DFT results

We ran r²SCAN-D4//ωB97X-D3(BJ) on the I⁻ + SiFI⁺ ion-pair channel of gas-phase SiFI2 under electron impact (remark: not checked against measurements) and found that its reaction threshold energy from thermochemistry at 0 K is 7.91 eV.